Simulation summary

Within r2SCAN with HSE06 band edges, chlorine at an interstitial site in wurtzite BeO [No. 186] (growth conditions chosen to minimise the dopant's formation energy, Cl chemical potential -1.2 eV referenced to the element) (remark: a lower state may be missing; the guest may have taken a host atom's site; not checked against measurements) is found to have a formation energy E_f of the defect with charge +1 for a Fermi level at the top of the valence band of 6.25 eV, a formation energy E_f of the defect with charge -1 for a Fermi level at the top of the valence band of 15.94 eV and a defect formation energy E^f for a mid-gap Fermi level of 11.04 eV.
the reaction 5/2 RuSi(s) + [RuF5]2(g) → 9/2 Ru(s) + 5/2 SiF4(g) was studied in optB88-vdW//rev-vdW-DF2 (remark: this method missed its lab check, putting depositions too far uphill), where its reaction energy without zero-point or thermal corrections equals -16.63 eV, its free energy change of the reaction at 200 °C, 1 bar of each gas equals -17.57 eV, its free energy change of the reaction at 300 °C, 1 bar of each gas equals -17.76 eV and its free energy change of the reaction at 400 °C, 1 bar of each gas equals -17.94 eV.